## CuPdBaSb2 (100) [P4/nmm], 4.7 Å thick layer
LDA results
remark: doubtful
near-Fermi-level density of states (DOS, window half-width ≈ 0.2 eV): 0.440 states/eV per atom

## Pd5Pt3 [R-3m], point defect V_Pt^{0}, 32-atom supercell
HSE results
near-Fermi-level density of states (DOS, window half-width ≈ 0.4 eV): 1.147 states/eV per atom

## Zn2CdMgS4 [I-42m], point defect Al_Zn, site fraction 1/8
r²SCAN+D3(BJ)-ATM results
theoretical largest gap near EF: 2.615 eV
theoretical highest occupied to lowest unoccupied eigenvalue gap: 0.000 eV

## GaCu3Sr4 [Pmm2], point defect V_Sr^{0} (next to 6 Cu, 1 Ga and 6 Sr), 32-atom supercell, referenced to the pure elements
GGA-PBEsol results
energy of formation: 1.8 eV

## Ca2TeCl2 (11-20) [P-3m1], 9.0 Å thick layer
LDA results
theoretical direct gap Eg,dir: 2.584 eV

## γ-TiAl [P4/mmm], Ge substituting for Al, 1 in 16
GGA-PBEsol results
substitution energy E_sub: -0.4 eV

## InScFr2Cl6 [Fm-3m]
r²SCAN results
reciprocal of the direction-averaged inverse hole effective mass: 0.663 m_e

## 2H-WS2, point defect Ge_S, site fraction 1/16
r²SCAN+D3(BJ) results
substitution energy E_sub: 4.0 eV

## NiZrSi (001) [P4/nmm], 6.3 Å thick layer
GGA-PBEsol results
work function: 3.0 eV

## InTeS2 (10-10) [R-3m], 5.4 Å thick layer
LDA results
remark: doubtful: it includes the strain energy of another functional's geometry
γ_surf: 0.6 J m⁻²

## Mn3P (110) [I-4], 12.4 Å thick layer
PBEsol+DMFT results
largest long-lived d-shell local moment in the paramagnetic state: 1.906 μ_B
maximum short-time (τ = 0) d-shell moment: 2.643 μ_B

## Sn2GaY6 (10-10) [P-62m], 7.1 Å thick layer
r²SCAN+SOC results
near-Fermi-level density of states (DOS, window half-width ≈ 0.2 eV): 1.259 states/eV per atom

## SO3 [P21/c], point defect Fe_S, site fraction 1/8
HSE results
remark: doubtful
theoretical largest gap near EF: 2.961 eV

## GaAu2Mn [Fm-3m]
GGA-PBEsol results
net magnetization: 1.0 μ_B/atom

## Hf3Se [Cmcm]
vdW-DF-cx results
near-Fermi-level density of states (DOS, window half-width ≈ 0.2 eV): 0.632 states/eV per atom

## As2OSe2 [C2/m]
r²SCAN+D3(BJ) results
remark: doubtful
reciprocal of the direction-averaged inverse hole effective mass: 0.629 m_e

## HgCdMg2Se4 [I-4]
GGA-PBEsol results
Debye temperature ΘD from the average sound velocity: 188.1 K

## NaKRbSb (10-10) [P-3m1], 4.9 Å thick layer
HISS results
theoretical direct gap Eg,dir: 0.794 eV

## CdAg2O4 [C2/c]
evGW@r²SCAN results
theoretical largest gap near EF: 2.317 eV
theoretical highest occupied to lowest unoccupied eigenvalue gap: 2.317 eV

## Hf3NbCo2 [P4/mmm]
HSE12s results
near-Fermi-level density of states (DOS, window half-width ≈ 0.4 eV): 0.623 states/eV per atom

## In8Te3Se2S3 [Cm], neutral In-on-Te antisite (site 1 of 3), 48-atom cell
GGA-PBEsol results
near-Fermi-level density of states (DOS, window half-width ≈ 0.4 eV): 0.392 states/eV per atom

## GaCsBr4 [Pnma], point defect V_Cs^{0}, 24-atom supercell
LDA results
remark: doubtful
net μ_spin per cell: 0.330 μ_B
maximum local spin moment: 0.148 μ_B

## AgYS2 [P-421m]
BEEF-vdW results
reciprocal of the direction-averaged inverse hole effective mass: 0.715 m_e
Hill-averaged shear modulus GH: 29.42 GPa
E_VRH: 76.29 GPa
elastic stiffness coefficient c11: 97.07 GPa
elastic stiffness coefficient c12: 51.11 GPa
elastic stiffness coefficient c13: 43.85 GPa

## AlAg [P21/m], point defect Ne_i^{0}, 32-atom supercell
r²SCAN results
maximum atomic displacement in the host lattice: 0.414 Å